formula; theory; remark; result
Ni3C (01-12)/Mo2C (010); r2SCAN+rVV10; -; "work of separation 5.27 J/m²; shortest distance across 1.94 Å; contact potential 0.108 eV"
TiB (001)/RuO2 (110); r2SCAN+rVV10; -; "work of separation 6.36 J/m²; shortest distance across 1.93 Å; contact potential -1.58 eV"
Ba5Nb4O15 (0001)/ZnO (11-20); r2SCAN+rVV10; -; "work of separation 0.883 J/m²; shortest distance across 2.01 Å; interface dipole -1.90 eV"
film of Au (111) on Hf-terminated SrHfO3 (010); r2SCAN+rVV10; this method failed a lab check: a work of adhesion's change between two substrates; "work of separation 0.980 J/m²; work of adhesion (at most twice the metal's surface energy) 0.975 J/m²; contact angle 102 degrees"
MoO3 (100)/tetragonal HfO2 (101), lattice match 2; r2SCAN+rVV10; -; "work of separation 0.269 J/m²; shortest distance across 2.45 Å; interface dipole -0.330 eV"
Zn2SnO4 (001) [spinel (100)]/BaMgF4 (010); r2SCAN+rVV10; -; "work of separation 0.948 J/m²; shortest distance across 2.03 Å; interface dipole 0.132 eV"
Cmcm NbB(111) on R3m InSe(0001); r2SCAN+rVV10; this method failed a lab check: work of separation; work of separation 0.983 J/m²
Im-3m Fe(110) on Amm2 KNbO3(010); r2SCAN+rVV10; this method failed a lab check: work of separation; work of separation 1.61 J/m²
NaF (100)/MgTe (10-10); r2SCAN+rVV10; -; "work of separation 0.397 J/m²; shortest distance across 1.96 Å; interface dipole -2.93 eV"
MgWO4 (010)/BaNiO3 (11-20); r2SCAN+rVV10; -; "work of separation 1.15 J/m²; shortest distance across 2.10 Å; interface dipole 0.747 eV"
TaTe2 (20-1)/In2Ge2O7 (110); r2SCAN+rVV10; this method failed a lab check: work of separation; work of separation 0.383 J/m²
Ti4O5 (001)/Cu (111); r2SCAN+rVV10; -; "work of separation 2.08 J/m²; shortest distance across 2.49 Å; contact potential -2.86 eV"
Pm-3n Nb3Te(110) on Fd-3m Ca2Ta2O7(110); r2SCAN+rVV10; this method failed a lab check: work of separation; work of separation 2.23 J/m²
Li (110)/Mn3Ga (100), lattice match 2; r2SCAN+rVV10; -; "work of separation 1.92 J/m²; shortest distance across 2.65 Å; contact potential -1.20 eV"
Sn (100)/MnSb (10-10); r2SCAN+rVV10; -; "work of separation 0.962 J/m²; shortest distance across 2.73 Å; contact potential -0.617 eV"
Pm-3m TlBr(110) on Pm-3m CsCl(110); r2SCAN+rVV10; -; "work of separation 0.521 J/m²; shortest distance across 3.24 Å; interface dipole 1.02 eV"
Si2N2O (110)/In2O3 (100); r2SCAN+rVV10; -; "work of separation 1.96 J/m²; shortest distance across 1.61 Å; interface dipole 0.767 eV"
ZrC (100)/LuIr2 (100); r2SCAN+rVV10; -; "work of separation 3.01 J/m²; shortest distance across 2.02 Å; contact potential -0.973 eV"
R-3m Bi(01-12) on I4/mcm Ta2Ni(110); r2SCAN+rVV10; -; "work of separation 2.84 J/m²; shortest distance across 2.81 Å; contact potential -0.0585 eV"
film of Bi (0001) on N-terminated tungsten carbide-structured TaN (10−12); r2SCAN+rVV10; -; "work of separation 0.590 J/m²; work of adhesion (at most twice the metal's surface energy) 0.592 J/m²; contact angle 25.5 degrees; spacing 2.21 Å"
RbLaO2 (0001)/CaF2 (111); r2SCAN+rVV10; -; "work of separation 0.177 J/m²; shortest distance across 3.26 Å; interface dipole -0.0620 eV"
P-3m1 La2O2Se(0001) on P63/mmc MoS2(0001), fit 2; r2SCAN+rVV10; -; "work of separation 0.407 J/m²; shortest distance across 2.92 Å; interface dipole -0.314 eV"
AlTi4N3 (0001)/Pd2Si (0001); r2SCAN+rVV10; -; "work of separation 4.20 J/m²; shortest distance across 2.48 Å; contact potential 0.348 eV"
C2/c Bi2Se3O10(110) on R-3m YOF(01-12); r2SCAN+rVV10; -; "work of separation 0.598 J/m²; shortest distance across 2.17 Å; interface dipole 0.764 eV"